Calculated properties

At the r2SCAN level, Nb$_{3}$Ag (Pm$\bar{3}$n, no. 223) shows a D$_{calc}$ of 9.005 g/cc, a mean nearest-neighbour distance of 2.689 Å, a unit cell dimension a of 5.224 Å and an average of the 12 shortest interatomic distances from the Ag site of 2.920 Å.

At the r2SCAN level, FeSi$_{2}$ (iron disilicide) (I4/mmm, no. 139) shows an electronic density of states near the Fermi level (within about 0.2 eV) of 0.344 states/eV per atom, an average Fermi velocity of 5.869 10⁵ m/s, a spin polarisation in the vicinity of the Fermi level of 54.31 %, a largest atomic spin magnetic moment of 1.927 μ_B and a relative energy vs. the Cmce polymorph of 297.3 meV atom⁻¹.